HSE06 (on a learned potential's structures, which DFT didn't relax again where its forces were small, with any size correction from that potential's own relaxations, and in HSE06's lattice) predicts that the samarium manganese rhodium oxide Sm2MnRhO6 in P-1, triclinic (ion: Cu, by: interstitial, directions: 1) has a lowest barrier to long-range interstitial Cu migration with the HSE06 hybrid functional of 1.032 eV.